Computed values

Q: What does r2SCAN meta-GGA give for S solute at the fcc Cu Σ3 (111)[11̄0] STGB (coherent twin) (substituting for Cu, 6.02 solute atoms per nm²) (remark: the solute's site lies off the boundary plane)?
A: The nearest-neighbor S-Cu distance (shortest) is 2.53 Å, the Q_Bader of solute S is -0.72 e and the solute-induced expansion normal to the boundary (relative to the clean boundary) is 0.16 Å.